* GaAs(110) passivated by one OH on each outermost Ga and one H on each outermost As, etch step *Ga + *AsH2 + HBr(g) → *Ga-Br + AsH3(g) (HBr turning AsH2 into AsH3; once the site has reacted with 1 HBr), simulation cell with a 1.35 nm² cross-section parallel to the surface: rev-vdW-DF2//r2SCAN+rVV10 (remark: not checked against measurements; the surface is metastable, as it has a lower form) reaction energy from the separated reactants to the separated products -0.40 eV
* amorphous In-Zn oxide (In:Zn = 1:2), Zn atom (bonded to 4 O; to 5 O without the defect; 3.61 Å from the defect) at an O vacancy holding one H (charge +1; as H on metal; the missing O was bonded to 3 In and 2 Zn; nearest metals Zn at 1.9 Å, In at 2.1 Å, In at 2.5 Å, In at 2.7 Å and Zn at 2.7 Å): r²SCAN (remark: not checked against measurements; a learned potential made the glass; without the cell's charged background, about 0.2 eV higher per unit of positive charge; with the core hole its sign may differ) initial-state Zn 1s core-level binding energy shift relative to the Zn average in the defect-free film 0.07 eV, Zn 1s BE shift (initial state only, same atom, defective minus pristine) 0.15 eV
* bare Si(001) slab with the (2×1) reconstruction, band of the bend of GeH bonded to three Si (2 modes per cell) at the reacting site after the step H2O(g) → OH* + H* (at neighbouring atoms of two dimers in one row (bare Ge and bare Ge)), cell covering 2.4 square nanometres: r2SCAN+rVV10 (remark: the product may have lower forms) intensity-weighted mean harmonic frequency 561 cm-1, harmonic wavenumber after deuteration (H → D) 399 cm-1
* Ge (space group Fd-3m), interstitial Fe at the 30° Shockley partial, Burgers vector 1/6⟨112⟩, line along ⟨110⟩, glide plane (111), core structure: glide set, with its core atoms paired along the line, one defect per 16.1 Å of line: r²SCAN distance between iron and its closest atom in the bulk, charge +1 2.51 Å, Löwdin charge of Fe in the bulk, charge state +1 0.82 e, Hirshfeld moment on the Fe atom in the bulk crystal (q = +1) 2.67 μ_B
* PtAl2 (space group No. 225), Bi diffusion via vacancies, substitutional on the Al site, paired with V_Al: RPBE on r2SCAN geometries (remark: not checked against measurements; activation energies built on it missed their lab check) migration barrier in all three dimensions 0.91 eV, energy of the highest solute–vacancy exchange transition state above the lowest-energy solute–vacancy pair 0.81 eV
* boron and gadolinium co-doped AlN, hexagonal BN-like polymorph with planarity enforced, 12.5% and 12.5% of cation sites respectively, fully relaxed, single Al36B6Gd6N48 SQS: r2SCAN+rVV10 effective coordination number of N 3.1, average first-shell bond length of N 1.815 Å
* gas-phase dissociation ZrH(NHMe)3 → ZrH(NHMe)2 + NHMe: CCSD(T)//ωB97X-D3(BJ) (remark: not checked against measurements) dissociation energy at 0 K 4.20 eV
* RuCl2(CO)3* → RuCl2(CO)2* + CO* on Ru(0001) precovered with 11.8 Si atoms/nm², 1.02 nm² of surface per periodic cell: harmonic transition-state theory on rev-vdW-DF2 (remark: this method missed its lab check on clean surfaces' barriers; the surface itself rearranges; an adsorbed state may be short-lived; it may split as it lands; the layer has a lower arrangement that the search missed; the barrier may be too high, as the path starts above the reactants' lowest state; the layer rearranges into a lower form than its reference; may be too fast, as any rise to the separated fragments isn't counted) lg(k_fwd/s⁻¹) at 200 °C 1.7, lg(k_fwd/s⁻¹) at 300 °C 3.7, lg(k_fwd/s⁻¹) at 400 °C 5.1
* splitting of the silicon–chlorine bond of Si(SiH3)3–Cl (a cluster mimicking silicon etched with a halogen) by HF2⁻ in water, 4 additional explicit water molecules, 1 M etchant, associative mechanism: r2SCAN-D4/SMD//B3LYP-D4 (remark: this method missed its lab check; no saddle was found, so a constrained structure stands in for it) ΔG of TS1 for Si-F bond formation at 25 °C with respect to the separate reactants 25.8 kJ mol⁻¹, ΔG_TS2 relative to the free reactants (Si-Cl breaking, T = 25 °C) -7.7 kJ mol⁻¹
* In-Zn-O in the amorphous phase (In:Zn at. ratio 1:3), In atom (bonded to 6 O; to 5 O without the defect; 3.42 Å from the defect) at an O vacancy holding two H (charge +2; as one H on metal and a hydroxyl; the missing O was bonded to 4 Zn; nearest metals Zn at 1.9 Å, Zn at 1.9 Å, Zn at 2.1 Å, Zn at 3.2 Å and Zn at 3.4 Å): LAK on r2SCAN geometries (remark: such values missed their lab check, which had only other elements; a learned potential made the glass) ¹¹⁵In quadrupole coupling C_Q (eQV_zz/h) -220 MHz
* zinc-blende ZnS (space group F-43m), Pt migration by the interstitial mechanism, path: the lowest for long-range travel, charge 0: r²SCAN (remark: not checked against measurements) lowest principal value of the migration dipole tensor, P_saddle − ⟨P_ground⟩ with the ground state averaged over its orientations (positive when it dilates the lattice) -6.1 eV, intermediate principal value of the saddle-point elastic dipole tensor relative to the orientation-averaged ground state (positive = expansive) -2.6 eV, highest principal value of the activation elastic dipole tensor (saddle point minus orientation-averaged ground state, positive for expansion) 3.5 eV
* amorphous Ga-Zn oxide (Ga:Zn = 1:5), Ga atom (with a share of the trapped electrons; neighbours O at 1.87, 1.90 and 1.94 Å; nearest metal Ga at 2.51 Å; 1.76 Å from the defect) at an O vacancy (charge 0; the missing O was bonded to 2 Ga and 1 Zn; nearest metals Ga at 1.6 Å, Ga at 1.8 Å, Zn at 2.5 Å, Zn at 3.0 Å and Zn at 3.4 Å): LAK ΔSCF on r2SCAN geometries (remark: not checked against measurements; a learned potential made the glass) gallium 2p core-level binding energy minus its mean value in the film without defects -0.26 eV
* monoclinic Hf0.5Zr0.5O2, space group P21/c, doped with barium (3.12% of cation sites) and containing 1.56% compensating oxygen vacancies, film constrained in plane to the (001) net of the polar phase, biaxially strained by +3%, own lowest-energy orientation, alloy modeled by one Zr16Hf15BaO63 SQS: GGA-PBEsol (remark: not checked against measurements) energy relative to the polar o-phase (Pca2_1) film -96.4 meV per formula unit
* interstitial H near the interface of SiO2 on the polar faces of 4H-SiC (model 3), 2.3 Å into the 4H-SiC from interface 2, the C face, (000-1), of 4H-SiC against SiO2, bonded to 1 C at charge +1, bonded to 3 Si at charge -1: HISS (remark: one site in one model; a metastable level in HSE06; the same calculation in HSE06 missed its lab check) E_t − E_v (+1/0), 4H-SiC 3.02 eV
* ZnTe (space group F-43m), O on Te's site, neutral, O relaxed off the site: r²SCAN oxygen–zinc separation (3 closest Zn atoms neighbouring O or its initial position) 1.95 Å, spring constant for stretching between oxygen and each of the 3 closest zinc atoms adjacent to it or to its initial position 6.4 eV/Å², d(O–Zn) for the 4th closest Zn atom among the neighbours of O and of its initial site 3.67 Å, O–Zn bond-stretching force constant (4th closest Zn atom among the neighbours of O and of its original site) -0.5 eV/Å²
* hexagonal La2O3, substitutional Y impurity at the La site neighboring a substitutional Y impurity at the La site, charge +1, spin 1/2, about Cs symmetry, nucleus: La with 7 O at 2.31 to 3.07 Å, 3.07 Å from the atom with the most spin, mean of 2 alike: PBEsol on HSE06 geometries atomic spin population (Voronoi partitioning) 0.003 electrons